Relaxed structures from a DFT study of a free-standing (011) film of 8 cation layers cut from polar orthorhombic (Pca21) Hf0.5Zr0.5O2; polar axis c, Hf and Zr in alternate planes, with 1 × (O replaced by NH) on each face per 37 Å² cell

They can include metastable forms, forms that only their symmetry keeps from distorting, and reference structures, such as a clean host or a free molecule. Many lattices were held, and may come from another functional. Learned potentials proposed many of the starting structures, and made any amorphous part.

A film (2 H, 8 Hf, 2 N, 30 O and 8 Zr atoms), relaxed in r2SCAN+rVV10:
50
Lattice="5.2481 0 0 0.0182 7.1418 0 0 0 28.1" pbc="T T F"
H 2.001 5.119 7.019
O 4.257 1.691 7.62
N 1.175 5.34 7.58
O 1.557 1.724 7.693
Hf 0.378 0.116 7.96
Zr 0.201 3.378 8.174
O 3.81 4.533 8.163
Hf 2.973 1.682 9.303
O 4.181 6.945 9.338
O 1.495 0.078 9.626
Zr 2.676 5.334 9.608
O 1.783 3.398 9.73
O 4.608 2.777 9.944
O 3.965 5.101 11.222
O 3.287 1.032 11.305
Zr 5.13 6.981 11.316
O 1.328 5.401 11.421
Hf 0.389 3.529 11.612
O 0.673 1.496 12.04
O 2.159 3.328 12.699
Zr 2.55 1.348 13.171
Hf 2.954 5.089 13.21
O 4.747 3.876 13.338
O 4.256 6.781 13.26
O 1.706 6.721 13.757
O 3.761 1.729 14.854
O 1.146 1.863 14.902
Hf 0.007 0.107 15.019
O 3.132 4.585 15.163
Zr 5.07 3.47 15.4
O 0.493 5.327 15.567
O 3.785 6.985 16.536
Hf 2.557 1.743 16.642
O 1.123 0.218 16.853
Zr 2.181 5.435 16.876
O 4.159 2.923 17.145
O 1.419 3.384 17.056
O 3.569 5.209 18.444
Zr 4.857 7.024 18.444
O 2.983 1.096 18.622
N 0.97 5.441 18.682
Hf 5.054 3.649 18.954
O 0.418 1.641 19.167
Hf 2.373 5.258 20.191
Zr 2.12 1.725 20.287
O 3.57 3.381 20.301
O 4.244 6.511 20.467
O 1.14 3.636 20.602
H 4.991 6.604 21.081
O 1.744 7.038 21.058

A film (2 H, 8 Hf, 2 N, 30 O and 8 Zr atoms), relaxed in r2SCAN+rVV10:
50
Lattice="5.2481 0 0 0.0182 7.1418 0 0 0 28.4" pbc="T T F"
H 2.766 5.15 7.019
N 1.987 5.148 7.676
O 1.994 1.539 7.914
O 4.769 1.531 7.947
O 4.785 5.148 8.074
Zr 0.829 3.306 8.269
Hf 0.833 6.945 8.292
Hf 3.395 1.549 9.469
Zr 3.372 5.132 9.497
O 2.216 3.343 9.725
O 2.218 6.913 9.743
O 4.76 3.281 9.849
O 4.763 6.965 9.86
O 3.691 1.557 11.606
O 3.792 5.111 11.59
O 1.105 5.155 11.728
O 0.998 1.542 11.791
Hf 0.045 3.377 11.889
Zr 0.037 6.889 11.903
Zr 2.513 1.587 13.297
Hf 2.614 5.11 13.317
O 1.528 3.39 13.402
O 4.113 3.405 13.495
O 4.037 6.832 13.53
O 1.469 6.884 13.594
O 3.438 1.623 15.206
O 0.809 1.698 15.234
O 3.091 4.813 15.336
Hf 4.99 7.136 15.345
Zr 4.832 3.412 15.549
O 0.467 5.241 15.521
Hf 2.294 1.659 16.919
O 3.656 6.93 16.91
O 0.987 0.024 17.117
Zr 2.019 5.295 17.071
O 1.208 3.354 17.161
O 3.887 3.022 17.32
O 3.279 5.182 18.759
Zr 4.656 6.936 18.775
O 2.81 1.148 18.896
N 0.679 5.298 18.93
Hf 4.736 3.575 19.206
O 0.232 1.622 19.294
Zr 1.862 1.692 20.536
Hf 2.059 5.184 20.452
O 3.296 3.349 20.603
O 3.928 6.526 20.775
O 0.846 3.544 20.879
O 1.395 6.987 21.235
H 4.686 6.572 21.381
